* monoclinic K2PuO2F4 (C2/m, monoclinic): DFT-r2SCAN electron mass (along b) 16 m_e
* rhombohedral CsLi2CeCl6 (cesium lithium cerium chloride) (R-3, rhombohedral): r2SCAN+U shifted to the HSE06 gap onset of direct absorption at 1 per μm 6.27 eV, calculated onset above band gap 1.42 eV, onset of direct absorption at 10 per μm 7.90 eV, direct absorption at 589 nm 0.00 per μm, efficiency of an ideal solar cell 0.5 μm thick by direct absorption 0.0 %
* orthorhombic PtGeS (Pca21, orthorhombic): DFT-HSE06 calculated least direct gap 1.96 eV, calculated band gap with spin-orbit coupling 1.40 eV, calculated least direct gap with spin-orbit coupling 1.94 eV
* tetragonal ScMgSb (scandium magnesium antimonide) (P4/nmm, tetragonal): DFT-r2SCAN interband ε2 (0.5 eV) 8.9, interband ε2 (0.75 eV) 8.5, interband ε2 (1 eV) 5.5, interband ε2 (1.25 eV) 6.8, interband ε2 (1.5 eV) 7.1, interband ε2 (2 eV) 12